First-principles data

r2SCAN+rVV10 run on α-cristobalite SiO2(101) with 4.9 single silanols per nm², gain peak (mostly the rock of CH3 bonded to N) in the infrared difference spectrum (after less before, reacting groups only, field normal to the surface, 20 cm-1 line width) of the step Al-O-H* + Hf(NMe2)4 → Al-O-Hf(NMe2)3* + HNMe2 (earlier: AlMe3 monomer binds at O-H and loses Me as CH4, then H2O replaces the grafted group's Me with OH, releasing CH4 (twice)), 1.6 nm² cell (remark: such values missed their lab check in r2SCAN+rVV10; the product may have lower forms) finished: harmonic vibrational wavenumber ν̃ = 1280 cm-1